Crystal	Symmetry	System	Theory	Remark	Result
AlBr₄Cu	C2/m	-	MACE-MPA-0+D3(BJ) (machine-learned potential)	-	enthalpy of formation -1.01 eV/atom
Mo₂ReS₈W	Pmm2	uniaxially strained by +1% along [100]	GFN1-xTB (tight binding)	doubtful: it relaxed to a cell whose proportions differ from the given one's by over 8%	average DOS within approximately ±0.4 eV of the Fermi level 0.212 states/eV per atom; elastic strain energy 0.591 meV atom⁻¹; uniaxial stress σ (positive in tension) 1.132 GPa
CdMn2O4	Fddd	-	WC+U	-	magnetization M 0.00 μ_B/atom
ZrTi2Cr2N5	R3m	+1% uniaxial strain along [0001]	PBE	-	magnetization M 0.44 μ_B/atom
Sn2HfGeSi2N8	Pm	-	HSE06@PBE	-	calculated Eg (direct) 2.935 eV
Ca₂OS	P4/mmm	-	PBEsol	-	frequency of the lowest Γ-point optical mode (negative values denote imaginary frequencies) -157.7 cm^-1
AgAuCu₂Sn₂	I4mm	P = 3 GPa	LDA	-	average DOS within approximately ±0.2 eV of the Fermi level 0.304 states/eV per atom
Cu3PS4	Pm	-	PBEsol	-	average DOS within approximately ±0.2 eV of the Fermi level 0.376 states/eV per atom
monoclinic AgS₂Sb	C2/c	uniaxially strained by +1.5% along [001]	r2SCAN	-	distance from silver to the furthest atom in its first coordination sphere 2.640 angstrom; average lateral strain -0.559 %
AlGaTi₂	Pmm2	uniaxially strained by -1.5% along [100]	LDA	-	cell parameter a 2.721 angstrom; length of lattice vector b 5.527 angstrom; c-axis lattice parameter 11.88 angstrom; theoretical density 5.366 g/cc; avg. NN distance rNN 2.721 angstrom; minimum first-shell coordination distance d_min of Ti 2.721 angstrom
MoSSe	-	free-standing 2D crystal	PBEsol	-	calculated energy band gap 0.00 eV
CoFeSi₄	R3̄m	+2.4% equibiaxial strain in (0001)	MACE-MPA-0 (machine-learned potential)	-	volume per atom 13.4 Å³/atom